| Formula | Space group | Case | Theory | Remark | Result |
|---|---|---|---|---|---|
| alpha-elemental boron | R-3m, rhombohedral | - | DFT (r2SCAN) | without LO-TO splitting | highest phonon wavenumber at q = 0 (without LO–TO splitting) 1191 1/cm |
| ZrMgTeO6 | P312, trigonal | under biaxial strain of +1% in the (11-20) plane | hybrid DFT (HSE06) | - | out-of-plane strain ε_⊥ for the (11-20) orientation -0.731 % |
| TaAlSrBaO6 | F-43m, cubic | - | DFT (LDA) | - | E_f -3.43 eV atom⁻¹ |
| Zn2Pt3W | P4/mmm, tetragonal | - | DFT (LDA) | - | theoretical electronic band gap 0.00 eV |
| InNiPt2 | P4/mmm, tetragonal | - | PET-OMat-S (machine-learned potential) | - | lowest optical phonon frequency at Γ (imaginary shown as negative) 86.94 1/cm |
| RuCo2Ni2 | R-3m | +1.6% biaxial strain in the (0001) plane, other dimensions held | HISS | - | net magnetic moment μ 1.47 Bohr magnetons per atom |
| Pd2InAu | Pmm2, orthorhombic | - | DFT (LDA) | - | electronic DOS in a window of about ±0.2 eV centered on the Fermi energy 0.361 states/eV per atom; average band velocity magnitude at E_F 6.989 10⁵ m/s |
| Zn4S3Se | P-4m2 | - | hybrid DFT (HSE06) | - | theoretical electronic band gap 3.03 eV |
| Pt5Rh | C2/m, monoclinic | - | BEEF-vdW | - | electronic DOS in a window of about ±0.2 eV centered on the Fermi energy 2.003 states/eV per atom |
| Ta2Au | P4/nmm | - | MACE-MPA-0 (machine-learned potential) | - | lowest optical phonon frequency at Γ (imaginary shown as negative) 65.25 1/cm |
| ilmenite CdSnO3 | R-3 | - | DFT (PBEsol) | without LO-TO splitting | highest phonon wavenumber at q = 0 (without LO–TO splitting) 596 1/cm |
| RhRuCaP2 | I-4m2, tetragonal | constrained to the SrRuRhP2 lattice | DFT (PBEsol) | - | bulk resistivity × MFP, c direction 20.09 10⁻¹⁶ Ω m² |
| PdPtSi4 | P4/mmm, tetragonal | - | PET-OMAD-S (machine-learned potential) | - | volume 15.9 A^3/atom |
| AlScBeSe4 | I-4, tetragonal | constrained to the BeGaAlSe4 lattice | DFT (PBEsol) | - | theoretical electronic band gap 2.05 eV |
| ZnLiCsF6 | P312, trigonal | - | PBEsol+D3(BJ) | - | electronic DOS in a window of about ±0.2 eV centered on the Fermi energy 1.079 states/eV per atom |
| Ga2ZrHf5N2 | Amm2, orthorhombic | - | PET-MAD-S 1.6 (machine-learned potential) | - | bulk modulus 130 GPa |
| Ga3AlPd4 | Im-3m, cubic | - | DFT (LDA) | - | electronic DOS in a window of about ±0.4 eV centered on the Fermi energy 0.359 states/eV per atom |
| Pd4Nb | I4/m, tetragonal | - | DFT (LDA) | - | electronic DOS in a window of about ±0.2 eV centered on the Fermi energy 0.747 states/eV per atom |
| Ru2Nb2CN | Imm2, orthorhombic | - | DFT (PBEsol) | - | theoretical electronic band gap 0.00 eV |
| Sn2ZrS5Se | P3m1, trigonal | - | r2SCAN+D3(BJ) | - | electron band mass 0.58 m0 |
| cesium trifluorostannate | R3c, rhombohedral | - | evGW0@PBEsol | - | theoretical electronic band gap 6.38 eV |
| niobium(III) nitride | P-62m, hexagonal | - | HISS | - | electronic DOS in a window of about ±0.4 eV centered on the Fermi energy 0.090 states/eV per atom; frequency of the highest optical mode at Γ in the computed cell 702.5 1/cm |
| Zr2Ta3Sc | P-62m, hexagonal | - | DFT (PBEsol) | - | electronic DOS in a window of about ±0.2 eV centered on the Fermi energy 1.262 states/eV per atom; intraband plasma frequency ω_p (isotropic average) 3.647 eV; ab-plane unscreened plasma frequency 3.567 eV; free-carrier plasma energy in the c direction 3.801 eV; direction-averaged ρλ 11.95 10⁻¹⁶ Ω m²; ρλ figure of merit for basal-plane transport 12.99 10⁻¹⁶ Ω m² |
| Pb4RuP4 | P1, triclinic | - | rSCAN | doubtful: it includes the strain energy of another functional's geometry | E_f 0.04 eV atom⁻¹ |